{"formula": "Zr5Fe4Co", "sg": "P4/mmm", "case": "(110) surface, 6.6 Å film", "xc": "r2SCAN+rVV10", "remark": "doubtful", "density of states within about 0.2 eV of the Fermi level [states/eV per atom]": 0.933, "spin polarisation near the Fermi level [%]": -40.83}